{"compound": "Si(001)-(2×1):H surface with SB steps of the rebonded type, bare only at the reaction site", "system": "reaction BCl3(g) → BCl2* + Cl* (dissociative adsorption) at two neighbouring rebonded atoms at a step's foot (bare Si and bare Si), periodic surface cell, 4.73 nm²", "method": "HSE06-D3(BJ)//r²SCAN+rVV10", "remark": "not checked against measurements", "reaction energy relative to the separated reactants [eV]": -2.76}
{"compound": "amorphous In-Zn-O with In:Zn = 2:1", "system": "O atom (bonded to 3 In and 1 Zn; 3.59 Å from the defect) at an O vacancy holding one H (charge +1; as H on metal; the missing O was bonded to 3 In and 1 Zn; nearest metals Zn at 2.2 Å, In at 2.2 Å, In at 2.3 Å, In at 2.3 Å and Zn at 3.4 Å)", "method": "r2SCAN", "remark": "such values missed their lab check; a learned potential made the glass", "C_Q(¹⁷O) [MHz]": 3.35, "EFG asymmetry parameter η": 0.06}
{"compound": "dissociation of adsorbed cyclo[CCHCH₂CH₂CHCH] into cyclo[CCHCH₂CHCHCH]* and H* on Co(0001)", "method": "r²SCAN+rVV10//rev-vdW-DF2", "remark": "not checked against measurements", "reaction energy for separately adsorbed reactants and products [eV]": -0.34}
{"compound": "the reaction Nb(CH3)3Cl* → Nb(CH3)2Cl* + CH3* on Si-terminated NbSi2(10-12)", "method": "harmonic transition-state theory on RPBE//rev-vdW-DF2", "remark": "the surface itself rearranges; the path may rise further; the barrier may be too low, as DFT didn't follow the whole path; only an estimate, as no saddle converged", "log10(k_rev/s⁻¹) at 300 °C, per site at unit coverages": -0.3}
{"compound": "a-Si₃N₄ with 4.3 NH₂/nm² and 4.3 NH/nm²", "system": "reaction HfI4 → HfI3* + I*, simulation cell cross-section 1.16 nm²", "method": "optB88-vdW//r²SCAN+rVV10", "remark": "not checked against measurements; its edge-sharing tetrahedra may be unusually reactive; one patch of a glass that a learned potential made; the slab has a lower form", "E(adsorbed products) − E(separated reactants) [eV]": -2.18}
{"compound": "amorphous SiO₂ surface with 4.1 fluorine atoms per square nanometer", "system": "etch step (*O)SiF3 + CF2(g) → SiF3-CF2-*O (CF2 inserting into the Si-O back bond; once the site has reacted with 1 HF), at a site with one Si that starts bonded to F at 1.56, F at 1.57, F at 1.57 and O at 1.61 Å, whose 1.61 Å bond breaks, 1.45 nm² cell", "method": "HSE06-D3(BJ)//r²SCAN+rVV10 with a ωB97M-V cluster correction", "remark": "r2SCAN+rVV10 missed its lab check on barriers; one patch of a glass that a learned potential made; one site of one small amorphous model; the surface is metastable, as it has a lower form", "Ea (from the adsorbed state) [eV]": 0.81, "saddle-point energy relative to the separated-reactant asymptote [eV]": 0.62, "Ea,rev [eV]": 1.36, "overall activation barrier ΔE‡ (largest uphill difference between any state and a subsequent one) [eV]": 0.81}
{"compound": "a single Cu adatom on bare wurtzite ZnO(10-10)", "method": "r²SCAN+rVV10", "remark": "this method missed its lab check on metal adatoms", "adatom adsorption energy, E_ads = E(slab+atom) − E(slab) − E(atom) [eV]": -2.105}
{"compound": "aqueous deprotonation step [AsO(OH)₂]⁻ → [AsO₂(OH)]²⁻ + H⁺", "method": "ωB97M-V/C-PCM//B3LYP-D4 with no outer waters and a literature proton hydration energy", "remark": "the same calculation in ωB97M-V/SMD missed its lab check", "pK_a at 25 °C": 27.9}
{"compound": "reaction Ru(Me-amd)2(CO)2(g) + 2/5 (CH3)3CNH2(g) → Ru(s) + 16/5 CH3NHCHCH2(g) + 2 CO(g) + 3/5 N2(g)", "system": "Me-amd: N,N'-dimethylacetamidinate", "method": "r²SCAN+rVV10//rev-vdW-DF2", "remark": "this method missed its lab check, putting depositions too far uphill", "ZPE-uncorrected reaction energy (electronic energies only) [eV]": 4.21, "reaction free energy at 200 °C with each gas at 1 bar [eV]": 0.81, "reaction free energy at 300 °C with each gas at 1 bar [eV]": 0.16, "reaction free energy at 400 °C with each gas at 1 bar [eV]": -0.49}
{"compound": "substitutional W on an Ga site with added H near the amorphous Al₂O₃/amorphous InGa₃Zn₂O₈ interface", "system": "z = 6.3 Å into amorphous InGa₃Zn₂O₈, with z = 0 at interface 1", "method": "HSE06", "remark": "one site in one model; this method missed its lab check", "Fermi contact coupling of 183W at the atom carrying the most spin, charge state +3 [MHz]": -169.3}
{"compound": "otherwise bare anatase TiO₂(101) slab carrying 2.6 adsorbed HF per nm²", "system": "1.16 nm^2 surface supercell", "method": "r²SCAN+rVV10", "mean Bader charge per added hydrogen atom bonded to 1 O [e]": 0.62, "mean bonded H-O interatomic distance, added H attached to 1 O [angstrom]": 0.962}
{"compound": "vacancy of N beside a vacancy of N in free-standing monolayer h-BN", "method": "rev-vdW-DF2", "remark": "depends on the cell's size; not checked against measurements", "Eb (neutral defects, > 0 is attractive) [eV]": 3.36}